First-principles data

Ca2MgPd3Sb4 (#115), neutral V_Sb (site 1 of 3), relative to the pure elements, supercell of 30 atoms by r²SCAN => formation energy E_f 0.58 eV
Ba3Nb2O9Sr (#164), As_O (6-fold site), 1 of 18 replaced by HSE06 (remark: doubtful: it includes the strain energy of another functional's geometry) => substitutional energy 6.55 eV
tin sesquiselenide (#167) by vdW-DF2 => V/N 32.1 Å³/atom
Al2PdPt8 (#12) by r²SCAN => V/N 14.9 Å³/atom
CoHfScZn (#99), Zr_Hf, 25% Zr-doped by HSEsol (remark: doubtful) => total spin magnetic moment of the cell 4.198 μB, maximum site-projected spin moment 1.716 μB
CrTi2Zn(110) surface (#123), 10.8-Å-thick slab by r²SCAN => surface energy σ 2.30 J/m2
Ga3RuSr2(10-10) surface (#194), 5.0-Å-thick slab by r²SCAN => WF 2.29 eV
Ba2CaBiO6 (R-3), Cd substituting for Ca, 1 in 4 by AM05 => density of states within about 0.4 eV of the Fermi energy 0.828 states/eV per atom